DFT results

r²SCAN with HSE06 band edges gives an O monovacancy in rhombohedral Li2ScIO6 (R3, #146) (9b site (0.05, 0.68, 0.29)) (remark: further charges may be stable) a number of unpaired electrons in the +2 charge state of 0.00, a number of unpaired electrons in the +1 charge state of 1 and a number of unpaired electrons in the 0 charge state of 0.00.
r²SCAN with HSE06 band edges predicts that N on the O site in orthorhombic Cd4OS3 (Pmn21, #31) has a number of unpaired electrons in the 0 charge state of 1 and a number of unpaired electrons in the -1 charge state of 0.00.